| Formula | Space group | System | Theory | Defect formation energy for a midgap Fermi level, minimized over the allowed atomic chemical potentials [eV] | Interstitial incorporation energy of chlorine from its elemental phase, with the Fermi level at the centre of the band gap [eV] |
|---|---|---|---|---|---|
| orthorhombic In2YSbO7 | Cmcm, No. 63 | Cl_i center | the study of a defect (r2SCAN, against HSE06's band edges, with one trapped carrier's self-interaction removed) | 5.20 | 4.00 |